Simulation summary

## TeSe2 in C2, holes
r²SCAN + SOC results
remark: The undoped crystal's own electrons and holes change the coefficient by 10 μV/K or more up to 10¹⁹ per cm³ at 900 K, and the second set's often at heavier doping and lower temperature too. Those values hang on the gap, and on giving electrons and holes the same relaxation time. r2SCAN usually makes a gap too narrow. HSE06 gives these bands a gap of 1.05 eV
thermoelectric power (TEP) at 300 K with doping of 1e+18 per cubic centimetre: 519 uV/K
thermoelectric power (TEP) at 300 K with doping of 1e+19 per cubic centimetre: 327 uV/K
thermoelectric power (TEP) at 300 K with doping of 1e+20 per cubic centimetre: 169 uV/K
thermoelectric power (TEP) at 300 K with doping of 1e+21 per cubic centimetre: 53 uV/K